Computed values

Compound	Space group	Theory	Density of states within about 0.2 eV of the Fermi level [states/eV per atom]	Mean Fermi velocity [10⁵ m/s]
cubic Ag1 Al1 Pt1 Ru1	F-43m	r²SCAN	0.852	3.786